Computed values

DFT-r2SCAN run on ErSc(BO3)2 (R-3) finished: mass per unit volume = 5.10 g/cm^3, E_hull (compound itself excluded from the hull) = 14 meV atom⁻¹
r²SCAN+rVV10 run on BaIn2Ge2 (P-3m1) finished: mass per unit volume = 6.07 g/cm^3, E_hull (compound itself excluded from the hull) = 0 meV atom⁻¹, atomization energy per atom = 3.58 eV/atom, electronic DOS g(EF) = 0.07 per eV per atom
DFT-r2SCAN run on Th4Rh12Ga (Im-3m) finished: mass per unit volume = 12.53 g/cm^3, E_hull (compound itself excluded from the hull) = -9 meV atom⁻¹, atomization energy per atom = 6.16 eV/atom, electronic DOS g(EF) = 1.02 per eV per atom
DFT-r2SCAN run on SrCa2Ag4 (Immm) finished: mass per unit volume = 5.30 g/cm^3, E_hull (compound itself excluded from the hull) = 10 meV atom⁻¹, atomization energy per atom = 2.78 eV/atom, electronic DOS g(EF) = 0.44 per eV per atom
DFT-r2SCAN run on Sr2CaWO6 (P21/c) finished: mass per unit volume = 5.93 g/cm^3, E_hull (compound itself excluded from the hull) = -38 meV atom⁻¹, atomization energy per atom = 6.13 eV/atom
DFT-r2SCAN run on Nb3Mo2Ru (Cmmm) finished: mass per unit volume = 9.66 g/cm^3, E_hull (compound itself excluded from the hull) = 3 meV atom⁻¹, atomization energy per atom = 6.38 eV/atom, electronic DOS g(EF) = 0.57 per eV per atom
r²SCAN+rVV10 run on Si5O(PO4)6 (R-3) finished: mass per unit volume = 2.82 g/cm^3, E_hull (compound itself excluded from the hull) = -4 meV atom⁻¹, atomization energy per atom = 5.88 eV/atom
r²SCAN+U run on LiMn2P3O10 (P21/m) finished: mass per unit volume = 3.35 g/cm^3, E_hull (compound itself excluded from the hull) = -4 meV atom⁻¹
r²SCAN+rVV10 run on ruarsite (RuAsS) (P21/c) finished: mass per unit volume = 7.15 g/cm^3, E_hull (compound itself excluded from the hull) = -17 meV atom⁻¹, atomization energy per atom = 4.90 eV/atom; vs experiment: density = 7.08 g/cm³ (ruarsite)
r²SCAN+rVV10 run on Pd2BiTe (P-6m2) finished: mass per unit volume = 10.43 g/cm^3, E_hull (compound itself excluded from the hull) = -7 meV atom⁻¹, atomization energy per atom = 3.85 eV/atom, electronic DOS g(EF) = 0.46 per eV per atom
r²SCAN+U run on MgFe(CO3)2 (R-3) finished: mass per unit volume = 3.49 g/cm^3, E_hull (compound itself excluded from the hull) = -1 meV atom⁻¹; vs experiment: MgFe(CO3)2 (pistomesite, R-3c): density = 3.42 g/cm³ (single crystal)
r²SCAN+rVV10 run on Ag2MgSiS4 (I-42m) finished: mass per unit volume = 3.85 g/cm^3, E_hull (compound itself excluded from the hull) = 42 meV atom⁻¹, atomization energy per atom = 3.91 eV/atom